Simulation summary

Within r2SCAN, BaCu2GeS4 [I-42m] is found to have an optical dielectric constant of 6.94, a lowest optical phonon frequency of 43 cm-1, a top of the phonon spectrum at Γ with the LO–TO correction applied of 413 cm-1 and a frequency of Cu vibrating in phase with its periodic images of 88 cm-1.